First-principles data

compound	symmetry	functional	net spin moment [Bohr magnetons per atom]
AsGePt	P2₁3	r2SCAN	0.00
Se₃W	Ama2	r2SCAN+rVV10	0.00
BrPtS	C2/m	r2SCAN+rVV10	0.00
La2TiO5	I4mm	r2SCAN	0.00